Calculated properties

## (2×2)-O_hcp/Ru(0001) at θ_O = 0.25, surface Ru atom (bonded to 9 Ru, and to O and C of the adsorbate; 1.2 Å below the adsorbate-free surface's top heavy atom; one of 3 alike) beside intact adsorbed Cr(CO)6, adsorbed at a surface density of 0.99 × 10¹⁴ per cm²
PBEsol ΔSCF on r2SCAN+rVV10 geometries results
remark: its lab check passed, but had no case like this; at best metastable, as a reacted form is lower
Ru 3d5/2 binding energy (referenced to the Fermi level, calibrated to one measured line): 279.86 eV
Ru 3d5/2 CLS relative to the substrate component: -0.13 eV

## reaction Zr(MeCp)(CH3)* → Zr(MeCp)* + CH3* on Si-terminated ZrSi2(021) (axes c < a < b)
rev-vdW-DF2 results
breaking Zr-C bond distance at the TS: 3.22 Å
TS imaginary mode frequency with a frozen slab (absolute value): 46 cm^-1
total net Bader charge of the adsorbed species in the TS geometry: 0.26 e
zero-point energy contribution to the forward activation barrier: 0.01 eV